Simulation summary

In₅AlSb₆ [No. 156], point defect As_Sb (site 4 of 6), 1-in-18 replacement by MACE-MPA-0 (machine-learned potential) => substitution energy -0.05 eV
RhSbSe4, I substituting for Se (next to 1 Rh and 2 Sb) in a sheet, 1 in 24 by DFT-PBEsol => substitution energy 0.15 eV
SnSi₄ [No. 44], point defect Sb_Sn, 1-in-10 replacement by OFR2 (remark: doubtful: it includes the strain energy of another functional's geometry) => substitution energy 0.62 eV
alpha-diplatinum silicide, point defect Zn_Pt, 1-in-16 replacement by DFT-HSE06 => substitution energy 1.86 eV
BaPdCu₅P₂ [No. 123], point defect Se_P, 1-in-8 replacement by r²SCAN-L (remark: doubtful: it includes the strain energy of another functional's geometry) => substitution energy -0.17 eV
Ag₂Cu₂TiS₄ [No. 121], point defect Hf_Ti, 1-in-4 replacement by DFT-PBEsol => substitution energy 0.16 eV
ZnMoO4 [P2/c], Rh substituting for Mo, 1 in 4 by DFT-HSE06 (remark: doubtful: two programs disagree under PBEsol) => substitution energy 7.37 eV
AuAg₃In₂ [No. 156], point defect Hg_Ag (site 4 of 6), 1-in-24 replacement by DFT-PBEsol => substitution energy 0.01 eV
ZrPtSSe₃, point defect Y_Zr in a sheet, 1-in-6 replacement by BLYP (remark: doubtful: it includes the strain energy of another functional's geometry) => substitution energy 0.02 eV
Ca₃Pt₃Cu [No. 63], point defect Au_Cu, 1-in-6 replacement by DFT-HSE06 (remark: doubtful: it includes the strain energy of another functional's geometry) => substitution energy -0.32 eV
Y₃SnTe₂ [No. 15], point defect I_Te (site 2 of 2), 1-in-12 replacement by DFT-HSE06 => substitution energy 1.44 eV
CaMg5Pt6 [Cmmm], Cd substituting for Mg (site 2 of 3), 1 in 15 by PET-MAD-S 1.6 (machine-learned potential) => substitution energy 0.69 eV
Sc₆As₂P₃S [No. 2], point defect Zr_Sc (next to 1 As, 3 P and 2 S), 1-in-18 replacement by N12 (remark: doubtful: it includes the strain energy of another functional's geometry) => substitution energy 0.31 eV
Co3Si [Fm-3m], Ge substituting for Si, 1 in 8 by DFT-HSE06 (remark: doubtful: the cell isn't fully relaxed) => substitution energy -0.13 eV
Li₇TaO₆ [No. 146], point defect Se_O (6-fold site), 1-in-24 replacement by r²SCAN+D3(BJ) => substitution energy 4.42 eV
gallium(II) sulfide [No. 166], point defect Ge_S, 1-in-14 replacement by r²SCAN+rVV10 => substitution energy 3.23 eV
Sc₅Co₂As [No. 69], point defect Pb_As, 1-in-4 replacement by vdW-DF3-opt2 (remark: doubtful: it includes the strain energy of another functional's geometry) => substitution energy 1.89 eV
BaScCuSe₃ [No. 11], point defect Br_Se (next to 1 Cu and 2 Sc), 1-in-12 replacement by DFT-HSE06 => substitution energy 0.90 eV
rhombohedral indium monoselenide, point defect Ir_In (site 2 of 2), 1-in-14 replacement by rVV10 => substitution energy 2.73 eV
Ca3SnF2 [Cmcm], Cd substituting for Ca (4-fold site), 1 in 12 by GAM (remark: doubtful: it includes the strain energy of another functional's geometry) => substitution energy 1.94 eV
Ru₃FeGa₂ [No. 123], point defect Ge_Ga, 1-in-8 replacement by DFT-PBEsol => substitution energy 0.01 eV
Cd₂HgS₂Se [No. 44], point defect Cl_Se, 1-in-5 replacement by MACE-MPA-0 (machine-learned potential) => substitution energy -0.52 eV
Mg₃Sn₂ZnO₆ [No. 6], point defect Sb_Sn (site 1 of 2), 1-in-4 replacement by DFT-r2SCAN (remark: doubtful: it includes the strain energy of another functional's geometry) => substitution energy 1.60 eV
IrGe₄ [No. 152], point defect Re_Ir, 1-in-6 replacement by DFT-r2SCAN => substitution energy 1.71 eV
ScAl₂CNO [No. 166], point defect La_Sc (next to 6 C), 1-in-6 replacement by DFT-PBEsol => substitution energy 3.30 eV
Hf3Zr3ZnBi2 [P31m], Sn substituting for Bi, 1 in 12 by DFT-r2SCAN => substitution energy -0.32 eV
Cd₂HgZnTe₄ [No. 38], vanadium-on-zinc substitution, 1-in-4 replacement by MACE-MPA-0 (machine-learned potential) => substitution energy 1.42 eV
Pd₅InGe [No. 123], point defect Li_Pd (12-fold site), 1-in-20 replacement by PET-MAD-S 1.6 (machine-learned potential) => substitution energy -0.18 eV
Ca₂In₈Sn [No. 65], point defect Pb_In (site 3 of 3), 1-in-24 replacement by DFT-PBEsol => substitution energy 0.09 eV
MgY₂Te₄ [No. 141], point defect Bi_Mg, 1-in-4 replacement by DFT-HSE06 (remark: doubtful: it includes the strain energy of another functional's geometry) => substitution energy 3.09 eV
SnSi7C8 [C2], B substituting for C (site 1 of 4), 1 in 24 by r²SCAN+D3(BJ)-ATM (remark: doubtful: the cell isn't fully relaxed) => substitution energy 2.31 eV
Hf₂VPd₂Ni₂As₄ [No. 6], point defect In_Pd (10-fold site), 1-in-6 replacement by MACE-MPA-0 (machine-learned potential) => substitution energy 1.76 eV